crystal; symmetry; case; theory; remark; result
Ta; Fd-3m; -; DFT (PBEsol); -; "electronic DOS in a window of about ±0.2 eV centered on the Fermi energy 1.063 states/eV per atom; relative total energy (Cccm phase taken as zero) 10.08 meV per atom"
Nb3B4; Immm; +3.6% axial strain along [100] at fixed cross-section; optPBE-vdW; -; electronic DOS in a window of about ±0.2 eV centered on the Fermi energy 0.307 states/eV per atom
ZrNi3Ge2Si2; Pm; +3.6% shear strain between [010] and [100]; MS0; -; electronic DOS in a window of about ±0.2 eV centered on the Fermi energy 0.371 states/eV per atom
Mn3Co4Fe3; P3m1; cell parameters taken from Fe3Co4Pd3; DFT (PBEsol); doubtful; "electronic DOS in a window of about ±0.2 eV centered on the Fermi energy 1.495 states/eV per atom; electron spin polarization in an energy window around EF -21.92 %; maximum spin magnetic moment on a single atom 2.881 μB"
CaScAl6; P4/mmm; -; MS2; -; electronic DOS in a window of about ±0.2 eV centered on the Fermi energy 0.335 states/eV per atom
CuCo3Al2; P4/mmm; on the lattice of TiCo3Al2; DFT (r2SCAN); -; "electronic DOS in a window of about ±0.2 eV centered on the Fermi energy 0.610 states/eV per atom; electron spin polarization in an energy window around EF -40.82 %; maximum spin magnetic moment on a single atom 1.418 μB"
Ir4ScMg; F-43m; -; HSE12s; -; electronic DOS in a window of about ±0.2 eV centered on the Fermi energy 0.670 states/eV per atom
Ga6Zr; Fm-3m; -; hybrid DFT (HSE06); -; electronic DOS in a window of about ±0.2 eV centered on the Fermi energy 0.358 states/eV per atom
Fe6Ga2Al; C2/m; -; HSEsol; -; "electronic DOS in a window of about ±0.2 eV centered on the Fermi energy 0.229 states/eV per atom; electron spin polarization in an energy window around EF -17.75 %; maximum spin magnetic moment on a single atom 2.910 μB"
CdCuAgY; F-43m; -; DFT (PBEsol); -; "electronic DOS in a window of about ±0.2 eV centered on the Fermi energy 0.702 states/eV per atom; ⟨vF⟩ 4.905 10⁵ m/s"
Fr2PdF5; P4/mmm; -0.5% biaxial strain in the (001) plane; DFT (r2SCAN); -; "electronic DOS in a window of about ±0.2 eV centered on the Fermi energy 0.074 states/eV per atom; strain energy 0.337 meV per atom; ⟨σ∥⟩ (tension positive) -0.182 GPa"
Pd2CuSn; P4/mmm; at 4 GPa; DFT (LDA); -; "electronic DOS in a window of about ±0.2 eV centered on the Fermi energy 0.393 states/eV per atom; ⟨vF⟩ 6.890 10⁵ m/s"
CoZn2Y2; Immm; at 15 GPa; AM05; -; electronic DOS in a window of about ±0.2 eV centered on the Fermi energy 0.586 states/eV per atom
In3Ru7; C2/m; -; DFT (r2SCAN); -; electronic DOS in a window of about ±0.2 eV centered on the Fermi energy 0.923 states/eV per atom
HfNbS3Te; P3m1; +1.5% uniaxial strain along [1-100], other dimensions held; MS-B86bl; -; electronic DOS in a window of about ±0.2 eV centered on the Fermi energy 0.523 states/eV per atom
CdMg2GeS4; Cm; (001) biaxial strain, ε = +1%; vdW-DF-C09; -; electronic DOS in a window of about ±0.2 eV centered on the Fermi energy 0.016 states/eV per atom